* Te substituting for S in free-standing monolayer 1T-SnS₂: hybrid DFT (HSE06) (remark: one charge is never the lowest in HSE06 (negative U); such values missed their lab check) trap level E_t − E_v (+2/+1) 0.49 eV, trap depth E_c − E_t (+2/+1) 2.03 eV, charge-state transition energy E(+2/+1) on the absolute vacuum scale -6.95 eV
* fluorinated m-HfO₂(001), 7.6 bridging F nm⁻², after an uptake of 1.9 HF nm⁻², 1.05 nm² cell: r2SCAN+rVV10 (remark: the starting surface has a lower form) mean Bader charge before modification of surface Hf bonded to 1 F of the added atoms 2.72 e, mean net atomic charge (Bader) after modification, surface Hf with 1 added F neighbours 2.82 e, mean bond distance ⟨r⟩ before surface treatment for the surviving backbonds to F and O of a surface Hf atom to which the treatment attaches 1 new F 2.071 Å, ⟨d⟩ after modification (intact back bonds to F and O, surface Hf with 1 added F) 2.151 Å